Computed values

PET-OMat-S (machine-learned potential) predicts that CdHgZn3Te5 [Cm, monoclinic] has a mean atomic volume of 32 Å³ per atom. GGA-PBEsol predicts that In3AlSb4 [Cm] has a mean atomic volume of 33 Å³ per atom. PBE+D2 gives ordered Sn0.5Ge0.5Te [R-3m, rhombohedral] a mean atomic volume of 28 Å³ per atom. GGA-PBE gives NiPt3Pd2Au2 [Fmm2] a mean atomic volume of 16 Å³ per atom.